Computed values

crystal  space group  theory  mean bond length between the Mo site and its 10 nearest neighbours [Å]
MoTa2Te3S3  Cm  r2SCAN+D3(BJ)  2.843